First-principles data

| formula | space group | system | measured | theory | remark | result |
|---|---|---|---|---|---|---|
| HfZrTaTe6 | R3 | - | - | optB88-vdW | - | electronic density of states near the Fermi level (within about 0.2 eV) 0.558 states/eV per atom |
| ordered Hg0.75Mg0.25Te | R3m | - | - | DFT-LDA | - | cell volume per atom 33.4 Å³ per atom |
| ZnRu2Nb | Fm-3m | - | - | PET-OMat-S (machine-learned potential) | - | longitudinal sound velocity vl (polycrystalline) 5.373 km s⁻¹; polycrystalline shear wave velocity 2.527 km s⁻¹; elastic Debye temperature θD 344.2 K |
| W2NiCoP4 | P-3m1 | - | - | r2SCAN+rVV10 | doubtful: it includes the strain energy of another functional's geometry | formation energy from the elements -0.52 eV/atom |
| AlHg7 | Fm-3m | - | - | PET-OMat-S (machine-learned potential) | - | softest optical mode frequency at q = 0 (negative if unstable) -39.92 cm-1 |
| MnTiSe4 | C2/m | - | - | DFT-LDA | - | electronic density of states near the Fermi level (within about 0.2 eV) 0.480 states/eV per atom; spin polarization near the Fermi level -16.24 %; highest spin magnetic moment among all atomic sites 2.705 Bohr magnetons |
| CoPt | P-3m1 | +0.5% biaxial strain in the (0001) plane | unstrained CoPt (CuAu type, P4/mmm): saturation moment per atom 1 μB (0 K, ordered state) | DFT-LDA | - | magnetic moment 1.03 μ_B/atom |
| CuAs2O6 | P-1 | - | - | SevenNet-l3i5 (machine-learned potential) | - | cell volume per atom 15.4 Å³ per atom |
| TcUC2 | Pnma | +1.5% shear strain between [001] and [100] | - | PET-OMat-S (machine-learned potential) | - | strain energy per atom 1.442 meV atom⁻¹; τ_shear 2.571 GPa |
| Al2Ru3B2 | Cmmm | - | - | PET-MAD-S 1.6 (machine-learned potential) | - | formation energy from the elements -0.52 eV/atom |
| Nb3WC2N2 | P3m1 | - | - | HSE06 hybrid DFT | without LO-TO splitting | highest Γ-point phonon frequency 747 cm-1 |
| CoSc2Mg2 | I4/mmm | at 2 GPa | - | DFT (PBEsol) | - | (V − V0)/V0 -3.102 % |
| InNi8Ca3 | R3m | at 10 GPa | - | DFT (PBEsol) | - | cell volume per atom 13.3 Å³ per atom |
| CoMg5S6 | C2/m | - | - | PET-OMat-S (machine-learned potential) | - | formation energy from the elements -1.16 eV/atom |
| SrCaAg4Ge2S8 | P222 | - | - | vdW-DF2 | doubtful: it includes the strain energy of another functional's geometry | formation energy from the elements -0.84 eV/atom |
| NiPt7 | Fm-3m | spins ferromagnetic | - | DFT (PBEsol) | - | a-axis lattice constant 7.753 Å; crystal density 20.30 g/cm³; nearest-neighbor distance averaged over all atoms 2.741 Å |